DFT (r2SCAN) gives a Zn atom (bonded to 4 O; 3.91 Å from the defect) at interstitial H (charge -1; as H on metal; nearest metals In at 1.9 Å, In at 2.1 Å, Ga at 3.1 Å, Zn at 3.3 Å and Zn at 3.5 Å) in amorphous InGaZnO4 of low density (5.24 g/cm³) (remark: such values missed their lab check; a learned potential made the glass; usually not the lowest form at this charge) a ⁶⁷Zn quadrupole coupling C_Q (eQV_zz/h) of 22.6 MHz and a quadrupolar asymmetry parameter η<sub>Q</sub> of 0.56.